Calculated properties

YScV2O8 (space group I-4) was studied in OFR2, where its energy of mixing from ScVO4 and YVO4 in the I41/a structure equals 11.27 meV/atom.